HSE gives AgBi₃O₄Br₂ (Amm2, orthorhombic) a computed widest gap near the Fermi level of 3.010 eV and a computed gap between filled and empty levels of 3.010 eV. GGA-PBEsol predicts that platinum on the nickel site in Sc₂Ni₂O₇ (Fd-3m, cubic) (1 in 8) has a computed widest gap near the Fermi level of 0.391 eV and a computed gap between filled and empty levels of 0.391 eV. GGA-PBEsol predicts that a neutral bismuth-site vacancy (next to 2 S and 4 Te) in a sheet of ordered BiSbS₀.₅Te₂.₅ (20-atom cell, from the pure elements) (remark: doubtful: the cell, or its vacuum, may be too small for this result) has a formation energy of 1.80 eV. PBEsol+U gives FrMnF3 (Pm-3m) a largest spin moment on one atom of 4.678 μB. HISS predicts that a (11-20)-oriented film of V₃PO₇ (about 8 Å thick (on the ordered crystal's own axes)) (remark: doubtful: the k-points may have missed a band edge, or a crossing of bands) has an ionization potential of 6.37 eV. LDA predicts that rock-salt InAs (Fm-3m, cubic) has a density of states within about 0.2 eV of the Fermi level of 0.594 states/eV per atom and a mean Fermi velocity of 8.410 10⁵ m/s. r²SCAN gives ordered Cs₀.₂₅K₀.₇₅AcCl₄ (R-3m, rhombohedral) an energy of mixing from KAcCl4 and CsAcCl4 in the Fd-3m structure of -0.206 meV/atom. HSE06+D3 predicts that a two-dimensional crystal of ordered ZrSe₁.₅Te₀.₅ (C2/m, monoclinic) (2 layers) has a computed band gap of 0.51 eV. r²SCAN gives Ba₂Pd₆SnP (R-3m, rhombohedral) (remark: doubtful: the average over energy may be far from the value at the Fermi level itself, and can even change the other way) a density of states within about 0.4 eV of the Fermi level of 0.367 states/eV per atom. HSE12 gives NbSi (P2₁3, cubic) a density of states within about 0.4 eV of the Fermi level of 0.282 states/eV per atom. HSE gives a neutral platinum-on-antimony antisite (next to 2 Ni, 1 Pt and 1 Sb) in PtNiSb₄ (P2/m, monoclinic) (24-atom cell, from the pure elements) (remark: doubtful: it includes the strain energy of another functional's geometry) a formation energy of 1.24 eV. LDA predicts that gold on the beryllium site in BeH₂O₂ (P2₁2₁2₁, orthorhombic) (1 in 8) has a computed widest gap near the Fermi level of 2.603 eV and a computed gap between filled and empty levels of 0.271 eV. HSE predicts that La₄Pd₂Ag₅ (P2/m, monoclinic) has a density of states within about 0.4 eV of the Fermi level of 0.564 states/eV per atom. GGA-PBEsol gives Ta₂Nb₂Ru (I4/mmm, tetragonal) an elastic constant C33 of 355.1 GPa, an elastic constant C44 of 80.08 GPa, a Poisson's ratio (Hill average) of 0.336, a longitudinal speed of sound in a polycrystal of 5.096 km/s, a transverse speed of sound in a polycrystal of 2.535 km/s and an elastic Debye temperature of 331.8 K. r2SCANh predicts that a neutral germanium-site vacancy (next to 2 Ge and 2 Si) in ordered Si₀.₅Ge₀.₅ (P-4m2, tetragonal) (64-atom cell) (remark: doubtful) has a net spin moment of the cell of 2 μB. GGA-PBEsol predicts that the (110) surface of MgHgTe2 (I-42d) (13.7 Å film) has a computed smallest direct gap of 1.278 eV. r²SCAN predicts that a (11-20)-oriented YSc₂N surface (R-3m, rhombohedral) (9.7 Å film) has a work function of 3.13 eV. r²SCAN gives AgPd4Sn (R3) a density of states within about 0.4 eV of the Fermi level of 0.519 states/eV per atom, a shear modulus (Hill average) of 42.57 GPa, a Young's modulus (Hill average) of 117.0 GPa, an energy of mixing from Pd5Sn and Ag5Sn in the R32 structure of -3.027 meV/atom, a Poisson's ratio (Hill average) of 0.374 and a longitudinal speed of sound in a polycrystal of 4.342 km/s. GGA-PBEsol gives RhCo₃ (P6₃/mmc, hexagonal) a density of states within about 0.4 eV of the Fermi level of 1.220 states/eV per atom, a spin polarisation near the Fermi level of -10.60 % and a largest spin moment on one atom of 1.706 μB. r²SCAN predicts that a (0 0 1)-oriented Ta₂NbC₃ surface (Cmcm, orthorhombic) (6.7 Å film) has a surface energy of 1.63 J/m². rVV10 gives a two-dimensional crystal of Ni₅AlSe₂ (I4/mmm, tetragonal) (2 layers) a cleavage energy of 0.52 J/m². SCAN+rVV10 gives a neutral tin-on-palladium antisite (next to 1 In, 4 Mn and 3 Sn) in Mn₂Pd₄InSn (R-3m, rhombohedral) (32-atom cell) a density of states within about 0.4 eV of the Fermi level of 0.373 states/eV per atom, a spin polarisation near the Fermi level of -20.65 %, a net spin moment of the cell of 34.37 μB and a largest spin moment on one atom of 4.132 μB. r2SCAN+rVV10 gives the (110) surface of Nb5WMn4 (P4/mmm) (8.7 Å film) a work function of 4.58 eV. LDA predicts that selenium on the tellurium site in Sc₃As₂Te (P6₃/mmc, hexagonal) (1 in 8) (remark: doubtful: it includes the strain energy of another functional's geometry) has a substitution energy of -0.70 eV.